First-principles data

Calculations on Ge1 Pb1 Sn2 Te4 [#8] with r2SCAN+rVV10 yield a formation energy per atom of -0.3 eV per atom.